First-principles data

With DFT (LDA), we obtain for a sheet of 2H-WSSe (P63mc) (2 layers) a mean electron effective mass of 0.58 m_e.